With HSE06 on r2SCAN geometries, we obtain for an O atom (bonded to 2 In and 1 Zn at 1.94 to 2.11 Å) in low-density a-InGaZnO₄ model with ρ = 5.53 g·cm⁻³ (pristine, quenched model 7) (remark: such values missed their lab check; a learned potential made the glass; the sign means little, as η is near 1) a quadrupole coupling C_Q of ¹⁷O of -3.42 MHz.